Calculated properties

spin-polarized r²SCAN+rVV10 on geometries relaxed without spin run on ferroelectric Pca2_1 Hf0.5Zr0.5O2(001) film sandwiched between Ta-terminated TaN(111) electrodes under short-circuit conditions, 8 cation planes thick, ordered alloy, rock-salt TaN strained to fit the film, abrupt single-domain model, polarization counted from cubic fluorite, with 1/2 O removed for each outermost cation at its top interface (remark: not checked against measurements; an electrode reconstructed) finished: energy difference between the polarities (polarized up minus down) = 0.14 J/m²